DFT results

compound & case & theory & remark & ΔE$_a$,app (covered − clean), with gas-phase reference states [eV] \\
\hline
the reaction AlH3(N(CH3)3)* → AlH3* + N(CH3)3* on Rh(111) precovered with 1.9 acac per nm² & 1.57 nm² cell, acac: acetylacetonate & optB88-vdW//rev-vdW-DF2 & the same calculation in rev-vdW-DF2 missed its lab check on clean surfaces' barriers; the barrier may be too high, as the path starts above the reactants' lowest state; the clean surface was searched harder than the layer; only an estimate, as no saddle converged; the clean surface's cell may differ in width & 1.05 \\